DFT results

| formula | method | remark | result |
|---|---|---|---|
| Pt(001)/Fe2P-structured Pd<sub>2</sub>Si(11−21) interface | r2SCAN+rVV10 | - | spacing 1.45 Å |
| Na(110)/orthorhombic perovskite-structured LaScO<sub>3</sub>(001) interface | r2SCAN+rVV10 | this method failed a lab check: a work of adhesion's change between two substrates | work of separation 0.64 J/m²; work of adhesion (at most twice the metal's surface energy) 0.53 J/m²; contact angle 0 degrees |